[transition-state theory on r2SCAN+rVV10] lone Cu adatom on an Ge-doped Cu(100) surface (1/4 of top-layer sites substituted) (remark: not checked against measurements; the added element's arrangement is assumed; the prefactor is assumed, and may be tenfold off): exchange rate per path with a surface atom at 25 °C = 7.2e+06 s⁻¹, exchange rate per path with a surface atom at 100 °C = 1e+08 s⁻¹, exchange rate per path with a surface atom at 250 °C = 2.1e+09 s⁻¹, exchange rate per path with a surface atom at 400 °C = 1.2e+10 s⁻¹
[transition-state theory on RPBE with PBEsol's prefactor] a single Ru adatom on Ru(0001) with Ge in a quarter of its top layer (remark: not checked against measurements; the added element's arrangement is assumed; the prefactor is assumed, and may be tenfold off): exchange rate per path with a surface atom at 25 °C = 26 s⁻¹, exchange rate per path with a surface atom at 100 °C = 4600 s⁻¹, exchange rate per path with a surface atom at 250 °C = 1.7e+06 s⁻¹, exchange rate per path with a surface atom at 400 °C = 4.5e+07 s⁻¹
[transition-state theory on PBEsol] Ru/Mo(100) (single adatom) (remark: the same calculation in r2SCAN+rVV10 missed its lab check on barriers; a lower route may have been missed; a lower site may have been missed; the prefactor is assumed, and may be tenfold off): exchange rate per path with a surface atom at 25 °C = 7.7e-07 s⁻¹, exchange rate per path with a surface atom at 100 °C = 0.0038 s⁻¹, exchange rate per path with a surface atom at 250 °C = 63 s⁻¹, exchange rate per path with a surface atom at 400 °C = 14000 s⁻¹
[transition-state theory on r2SCAN+rVV10 with PBEsol's prefactor] isolated Ru adatom on Ta(110) with 25% Ni in the top layer (remark: not checked against measurements; the slab's magnetism may be an artefact; the added element's arrangement is assumed; the prefactor is assumed, and may be tenfold off; only a scale, as the barrier is under 3 kT): exchange rate per path with a surface atom at 400 °C = 1.6e+11 s⁻¹
[transition-state theory on RPBE with r2SCAN+rVV10's prefactor] isolated Cu adatom on W(110) with 25% Ge in the top layer (remark: not checked against measurements; the added element's arrangement is assumed; the prefactor is assumed, and may be tenfold off): exchange rate per path with a surface atom at 25 °C = 11000 s⁻¹, exchange rate per path with a surface atom at 100 °C = 510000 s⁻¹, exchange rate per path with a surface atom at 250 °C = 3.9e+07 s⁻¹, exchange rate per path with a surface atom at 400 °C = 4.2e+08 s⁻¹